Formula; Case; Functional; Remark; Result
N dangling bond (backed by two Si) near the interface of Si3N4 on Si(001); 3.3 Å into the amorphous Si3N4 from interface 1, total charge 0, reaction: N-H + H′2 → N-H′ + HH′; r²SCAN; "one path at one site in one model; not checked against measurements"; "energy of the initial state with respect to a lone neutral passivated site and a free H2 molecule 0.48 eV; E_TS − [E(neutral passivated site) + E(H2, gas)] 3.40 eV; E_FS relative to isolated neutral passivated site + H2(g) 0.19 eV"
an N dangling bond (backed by three Ga) near the interface of Si3N4 on the polar faces of GaN; 0.8 Å into the GaN from interface 2, the N face, (000-1), of GaN against Si3N4, total charge 0, reaction: N-H + H′2 → N-H′ + HH′; r²SCAN+rVV10; "one path at one site in one model; not checked against measurements"; "energy of the initial state with respect to a lone neutral passivated site and a free H2 molecule 0.01 eV; E_FS relative to isolated neutral passivated site + H2(g) 0.01 eV"
N dangling bond bonded to three Ga in the Al2O3/Al0.25Ga0.75N(0001) interfacial region; 1.0 Å into the Al0.25Ga0.75N from interface 2, the N face, (000-1), of Al0.25Ga0.75N against Al2O3, total charge 0, reaction: N-H + H′2 → N-H′ + HH′; r²SCAN+rVV10; "one path at one site in one model; not checked against measurements"; "energy of the initial state with respect to a lone neutral passivated site and a free H2 molecule 0.76 eV; E_TS − [E(neutral passivated site) + E(H2, gas)] 2.67 eV; E_FS relative to isolated neutral passivated site + H2(g) 0.76 eV"
Si dangling bond (two Si and one O back bonds) near the interface of HfO2 on Si(001) with a SiO2 interlayer; 0.5 Å into the Si from interface 4, the lower (001) face of Si against SiO2, total charge 0, reaction: Si-H + H′2 → Si-H′ + HH′; RPBE; "one path at one site in one model; the reactants have a lower arrangement; the same calculation in HSE06 missed its lab check"; energy of the initial state with respect to a lone neutral passivated site and a free H2 molecule 0.81 eV
threefold-coordinated Si atom bonded to two Ge and one Si close to the interface between a HfO2/SiO2 bilayer and Si0.75Ge0.25(001) epitaxially strained to Si; 0.6 Å into the Si0.75Ge0.25 from interface 4, the lower (001) face of Si0.75Ge0.25 against SiO2, total charge 0, reaction: Si-H + H′2 → Si-H′ + HH′; RPBE; "one path at one site in one model; the same calculation in HSE06 missed its lab check"; "energy of the initial state with respect to a lone neutral passivated site and a free H2 molecule 0.66 eV; E_TS − [E(neutral passivated site) + E(H2, gas)] 3.10 eV; E_FS relative to isolated neutral passivated site + H2(g) 0.66 eV"
Si(001)/SiO2 interface; Si dangling bond (backed by three Si, a model of the Pb1 centre) near the interface, 0.6 Å into the Si from interface 2, total charge 0, reaction: Si-H + H′2 → Si-H′ + HH′; HISS; "one path at one site in one model; the same calculation in HSE06 missed its lab check"; "energy of the initial state with respect to a lone neutral passivated site and a free H2 molecule 0.35 eV; E_TS − [E(neutral passivated site) + E(H2, gas)] 3.08 eV; E_FS relative to isolated neutral passivated site + H2(g) 0.17 eV"